First-principles data

Formula  Space group  Method  Result
ordered CdGeP₀.₅As₀.₅Bi  #5  DFT (PBEsol)  density of states within about 0.4 eV of the Fermi level 0.144 states/eV per atom; energy of mixing from Cd2Ge2PAs3 and Cd2Ge2PBi3 in the C2 structure 34.17 meV/atom
F6 Sr1 Zn2  #162  HSE06 hybrid DFT  lattice constant a 5.349 Å; lattice constant c 5.219 Å; density 4.268 g/cm³; mean distance to the nearest neighbour 2.086 Å; shortest distance between two atoms 2.040 Å